First-principles data

We ran DD-PBE0 on HSE06 geometries on the point defect Ag(C) in diamond (carbon) (charge -2, spin 1/2, about Cs symmetry, nucleus: C with 4 C at 1.54 to 1.57 Å, 4.64 Å from the atom with the most spin) and found that its carbon-13 contact hyperfine coupling is 12.0 MHz, its ¹³C anisotropic hyperfine parameter b (A∥ = a + 2b) is 0.84 MHz and its Voronoi spin population of the atom is 0.010 electrons.